DFT results

The band of the twist of CH2 bonded to C and N (mixed with the wag of CH2 bonded to C and N; one mode per cell) at the reacting site after the step (O)2Hf(NEtMe)2* + H2O → (O)2Hf(NEtMe)(OH)* + HNEtMe (earlier: Hf(NEtMe)4 binds at O-H and loses NEtMe as HNEtMe, then the grafted group loses NEtMe as HNEtMe to another O-H) on amorphous SiO2 with 4.1 OH per nm² (1.5 nm² cell) was studied in DFT-PBEsol (remark: not checked against measurements; one small patch, and a learned potential made the glass; the product may have lower forms), where its infrared intensity per cell for polarization perpendicular to the surface equals 2.5 km/mol.